crystal  space group  theory  remark  mean atomic volume [Å³ per atom]
orthorhombic Cu3Ni5  Cmmm, no. 65  DFT-HSE06  doubtful: it relaxed to a cell whose proportions differ from the given one's by over 8%  11.7